First-principles data

According to DFT (PBEsol), Sb-site P in AlIn3As3Sb [Pmm2] (1 in 4) has a ΔE_sub of -0.52 eV.
At the MS1 level, PdCuAu6 [I4/mmm] shows a DOS near EF (about ±0.4 eV) of 0.355 states/eV per atom.
According to TM, FePd5Au2 [I4/mmm] has a DOS near EF (about ±0.4 eV) of 1.044 states/eV per atom and a largest on-site spin moment of 3.387 μ_B.
According to DFT (PBEsol), S substituting for O (site 1 of 7) in PbFe2P4O14 [P-1] (1 in 28) (remark: not the ground state) has an a-axis lattice constant of 4.878 Å, a unit-cell parameter b of 7.108 Å, a lattice parameter c of 8.090 Å, an average distance from the dopant atom to the nearest neighboring atom of 2.007 Å and a relative change in mean atomic volume of 4.581 %.
According to r2SCAN meta-GGA, a (100)-oriented surface of vanadium dioxide (VO2) [I4/m] (10.0 Å film) has a net magnetic moment μ of 0.33 μ_B/atom.
According to r2SCAN meta-GGA, a (110)-oriented Ti2ZrC3 surface [I4/mmm] (8.9 Å film) has an E_vac − EF of 4.13 eV.
According to DFT (PBEsol), Zn2InSc3N2 [Amm2] has a DOS near EF (about ±0.4 eV) of 0.470 states/eV per atom.
At the r2SCAN meta-GGA level, the (10-11) surface of IrRh4 [R-3m] (9.3 Å film) shows an average nearest-neighbor distance of 2.616 Å, a geometric slab thickness excluding atomic radii of 8.541 Å and a closest atom–atom distance of 2.597 Å.
According to AM05, a (110)-oriented Hf2CN surface [P4/nmm] (4.6 Å film) (remark: doubtful) has an E_vac − EF of 2.30 eV.
At the DFT (PBEsol) level, a slab cut parallel to the (110) plane of indium antimonide (InSb) (about 8 Å thick, with N for the outermost Sb) shows an average nearest-neighbor distance of 2.660 Å, a distance between the outermost atomic planes of 7.090 Å and a substituent–host NN distance in the slab of 2.326 Å.
According to r2SCAN+D3(BJ), a (010)-oriented α-copper pyrovanadate surface (10.2 Å film) (remark: not the ground state) has a conduction band minimum below the vacuum level of 6.24 eV.
At the HSE06 hybrid DFT level, NbRb2SeCl5 [I4mm] shows a calculated largest energy gap near the Fermi level of 2.598 eV and a calculated gap between the highest occupied and lowest unoccupied levels of 2.598 eV.
At the rev-vdW-DF2 level, V substituting for Ta in HfZrTa2Ge2 [I4mm] (1 in 10) shows a DOS near EF (about ±0.4 eV) of 0.505 states/eV per atom.
According to HSE12, the (100) surface of Na4LiI5 [Immm] (8.9 Å film) has a calculated smallest direct gap of 4.597 eV.
According to DFT (PBEsol), BiCuAuIn [P3m1] has a minimum optical phonon frequency ω_min at the Γ point (imaginary modes negative) of 78.86 cm-1.
According to HSE06 hybrid DFT, AgTl2CrCl6 [C2/m] has a calculated largest energy gap near the Fermi level of 2.829 eV, a calculated gap between the highest occupied and lowest unoccupied levels of 2.829 eV and a largest on-site spin moment of 2.891 μ_B.